First-principles data

| compound | symmetry | functional | result |
|---|---|---|---|
| orthorhombic Al2 Ca1 Pt1 | Cmcm | r2SCAN meta-GGA | formation energy -0.93 eV/atom |
| hexagonal perovskite rubidium nickel chloride | - | r2SCAN+U+rVV10 | density 3.44 g/cm³; energy above competing phases -34 meV/atom |